formula & symmetry & case & theory & remark & result \\
\hline
BaRuIrGe2 & I-4m2 & (100) surface, 8.5 Å film & GGA-PBEsol & doubtful & DOS near EF (about ±0.2 eV) 0.634 states/eV per atom \\
Sc2HfP2 & No. 127 & - & GGA-PBEsol & - & DOS near EF (about ±0.2 eV) 0.783 states/eV per atom; G_VRH 81.86 GPa; aggregate Young's modulus Y (VRH) 198.8 GPa; elastic stiffness c11 234.3 GPa; elastic stiffness c12 41.65 GPa; elastic stiffness c13 74.43 GPa \\
Hf4TiW & No. 38 & - & r2SCAN+SOC & - & DOS near EF (about ±0.4 eV) 1.170 states/eV per atom; mixing energy relative to Ti5W and Hf5W in the Cmmm structure 29.38 meV/atom \\
In4Se3S & P63mc & As substituting for S, 1 in 6 & DD-r2SCANH & doubtful & net spin magnetic moment per cell 0.997 μB \\